At the HSE06 on r2SCAN geometries level, an H atom (neighbours Zn at 1.57 Å (which has 3 O), In at 2.09 Å (6 O); nearest O at 2.26 and 2.45 Å) at an O vacancy with one H 4.1 Å away (charge -1; as H on metal; the missing O was bonded to 1 In and 3 Zn; the metals nearest to the vacant site are In at 1.4 Å, Zn at 1.8 Å, Zn at 2.1 Å, Zn at 2.7 Å and Zn at 3.3 Å) in amorphous InZnO_x (In/Zn = 1/3) (remark: such values missed their lab check, which had only other elements; a learned potential made the glass; it may ionize in a larger cell; metals trap two of the electrons, and in HSE06 such forms are almost never as stable as charge +1) shows a nuclear quadrupole coupling constant C_Q of ²H of 0.066 MHz and an electric field gradient asymmetry parameter of 0.30.